Crystal, Space group, System, Method, Remark, Result
ordered Hf0.5Ti0.5Nb2Ga3, "C2/m, #12", -, MACE-MPA-0 (machine-learned potential), -, compression modulus 147 GPa
ScSbSe2Te, "P1, #1", "neutral missing scandium atom (VSc) (next to 3 Se and 3 Te), 40-atom host supercell, chemical potentials taken from the elemental phases", r²SCAN+rVV10, -, defect formation energy 5.45 eV
intermetallic AgInSn2(110) surface, "P4/mmm, #123", film 11.7 angstroms in thickness, optB88-vdW, doubtful: it includes the strain energy of another functional's geometry, surface formation energy 0.46 J/m²
intermetallic Y3NbRu4, "P4/mmm, #123", -, DFT (PBEsol), -, cell volume per atom 18.0 Å³/atom
BiY8Te4Se3, "R-3m, #166", "phosphorus on the selenium site (PSe), 1-in-6 replacement", DFT (r2SCAN), -, ΔE_sub -0.30 eV
manganese mercury selenide MnHgSe2, "P63/mmc, #194", "neutral missing mercury atom (VHg), 32-atom host supercell, chemical potentials taken from the elemental phases", DFT (r2SCAN), -, defect formation energy 0.21 eV
intermetallic Co5CuAl6, "Cmmm, #65", -, rVV10, -, density of states within about 0.4 eV of the Fermi energy 0.524 states/eV per atom; spin polarization around the Fermi energy 14.00 %; largest local magnetic moment (spin contribution) 0.441 μB
HfZr3Bi4, Pmmn, "Sn substituting for Bi (site 1 of 3), 1 in 16", r²SCAN+rVV10, -, ΔE_sub 0.14 eV
AlCuSTe, "I212121, #24", "cobalt on the aluminum site (CoAl), 1-in-8 replacement", DFT (LDA), -, net spin magnetisation per cell 0.000 μB; largest local magnetic moment (spin contribution) 0.000 μB
Ni10Au2InCo3, Pmmm, -, PET-OMat-S (machine-learned potential), -, compression modulus 174 GPa
titanium platinum silicide TiPtSi2, "Pmn21, #31", "(100) surface plane, film 4.0 angstroms in thickness", hybrid DFT (HSE06), -, density of states within about 0.2 eV of the Fermi energy 0.402 states/eV per atom
Al2In2NAs3, "P-4m2, #115", -, DFT (PBEsol), -, cell volume per atom 22.0 Å³/atom
D022 Al3Ti, "I4/mmm, #139", "molybdenum on the titanium site (MoTi), 1-in-9 replacement", DFT (r2SCAN), -, ΔE_sub 0.15 eV
intermetallic NiCuAl4(10-10) surface, "P-3m1, #164", film 9.8 angstroms in thickness, MACE-MPA-0 (machine-learned potential), -, surface formation energy 1.00 J/m²
VMo5Ge2, P-4m2, "neutral V vacancy, 32-atom cell, from the pure elements", r²SCAN+D3(BJ), doubtful, defect formation energy 2.86 eV
2H-Ag, -, "manganese substitutional (MnAg), 1-in-36 replacement", DFT (PBEsol), -, "a 2.861 Å; length of lattice vector c 4.703 Å; doped-site bond distance d_avg, averaged over the 12 nearest neighbours 2.848 Å; ΔV/V (per-atom volumes) -0.308 %"
gallium aluminum arsenide Ga2AlAs3, "C2221, #20", "indium on the gallium site (InGa) (site 1 of 2), 1-in-8 replacement", r²SCAN+SOC, -, ΔE_sub 0.27 eV
SrPo, Fm-3m, "(001) surface, 6.8 Å film", HISS+SOC, -, ionisation energy 4.41 eV
ordered Mg0.375Cd0.375Zn0.25O, "Amm2, #38", -, LMBJ, -, calculated largest spacing between adjacent energy levels near the Fermi level 2.429 eV; calculated energy gap between occupied and unoccupied states 2.429 eV
Nb2V2C3, R3m, "B substituting for C (site 1 of 3), 1 in 12", DFT (r2SCAN), -, ΔE_sub 0.47 eV
intermetallic Ba3Pd2Zn4(001) surface, "C2/m, #12", film 8.8 angstroms in thickness, PET-OMat-S (machine-learned potential), -, surface formation energy 0.35 J/m²
Hf3NbCN2, Imm2, "neutral Nb vacancy, 35-atom cell", DFT (PBEsol), -, density of states within about 0.4 eV of the Fermi energy 0.471 states/eV per atom
ordered Zr0.5Ti0.5Pd7, "P4/mmm, #123", "neutral missing palladium atom (VPd) (site 5 of 5), 32 atoms per supercell", TM, -, density of states within about 0.4 eV of the Fermi energy 0.934 states/eV per atom
mercury zinc sulfide HgZn2S3, "Fdd2, #43", "(010) surface plane, film 11.7 angstroms in thickness", MACE-MPA-0+D3(BJ) (machine-learned potential), -, surface formation energy 0.51 J/m²
intermetallic Ta2Re5, "C2/m, #12", -, BEEF-vdW, doubtful: it includes the strain energy of another functional's geometry, formation energy per atom -0.05 eV atom⁻¹
intermetallic Sc5HfZn6, "Cmmm, #65", -, hybrid DFT (HSE06), doubtful: it includes the strain energy of another functional's geometry, formation energy per atom -0.35 eV atom⁻¹
ordered Ga0.5Al0.5As0.5Sb0.5, "Cm, #8", -, DFT (PBEsol), -, cell volume per atom 20.4 Å³/atom
ordered Hf0.5Ti0.5Ni, -, "(11-20) slab, thickness ≈ 8 Å, indices referred to the ordered cell, Pt substituted for the outermost Ni", hybrid DFT (HSE06), -, calculated energy gap 0.00 eV
Ag3Sc3Te4Se2, "C2/m, #12", -, DFT (r2SCAN), -, compression modulus 58 GPa
Ge4Si9C, Cm, -, hybrid DFT (HSE06), -, cell volume per atom 19.1 Å³/atom
ordered TlO3Br0.5Cl0.5, "R3m, #160", -, rVV10, -, electron effective mass m* 0.93 m₀
hafnium nickel silicide HfNi2Si2, "I4/mmm, #139", "lithium on the silicon site (LiSi), dopant: Li, 25%", PBEsol+DMFT, -, maximum dynamically screened moment of a d shell in the paramagnetic state 0.088 μB; largest instantaneous d-shell moment m_inst 0.978 μB